Simulation summary

a Ti vacancy in a stack of monoclinic HfO2(010) between TiN(001) electrodes with 7.5 more O per nm², in the electrode's outer plane at interface 1, at a site bonded to 5 N + 1 O, 9.4×10¹³ per cm²; LAK (remark: one site in one model; includes another atom's leaving its site; includes a wider rearrangement of the stack; not checked against measurements); E_f(E_F = E_F,electrode) relative to hcp Ti: 3.70 eV
interstitial C in a stack of amorphous HfO2 and amorphous SiO2 between TiN(001) electrodes with 1.7 more O per nm², in the electrode's outer plane at interface 1 (with the amorphous HfO2), 8.6×10¹³ per cm²; LAK (remark: one site in one model; includes a wider rearrangement of the stack; not checked against measurements); formation energy at the electrode's Fermi level (against graphite): 1.47 eV